Computed values

ordered Ga0.5Al0.5P0.25As0.75 in Fmm2, Si atom occupying an As lattice site (Si(As)) (site 1 of 2), 1 in every 12 substituted by LDA (remark: doubtful: it includes the strain energy of another functional's geometry) -> substitution energy 1.81 eV
CdZn2S3 in Imm2, Ga atom occupying a Cd lattice site (Ga(Cd)), 1 in every 5 substituted by LDA (remark: doubtful: it includes the strain energy of another functional's geometry) -> substitution energy 1.07 eV
Pb7S4Se3 in C2/m, As substituting for Se (site 2 of 2), 1 in 9 by BEEF-vdW (remark: doubtful: it includes the strain energy of another functional's geometry) -> substitution energy 1.91 eV
HfSnS3Se in P-1, N atom occupying a S lattice site (N(S)) (site 1 of 3), 1 in every 12 substituted by r2SCAN+D3(BJ) (remark: doubtful) -> substitution energy 3.02 eV
AuAg3In2 in P3m1, Mg atom occupying an Ag lattice site (Mg(Ag)) (site 4 of 6), 1 in every 24 substituted by r2SCAN -> substitution energy -0.34 eV
YPtCuGa2 in P4/nmm, Al atom occupying a Pt lattice site (Al(Pt)), 1 in every 6 substituted by PET-OMAD-S (machine-learned potential) -> substitution energy 1.41 eV
titanium disilicide in P3212, Zr atom occupying a Ti lattice site (Zr(Ti)), 1 in every 9 substituted by r2SCAN -> substitution energy 0.37 eV
TaMn4Rh in F-43m, Cr atom occupying a Mn lattice site (Cr(Mn)), 1 in every 16 substituted by TM (remark: doubtful: it includes the strain energy of another functional's geometry) -> substitution energy 0.13 eV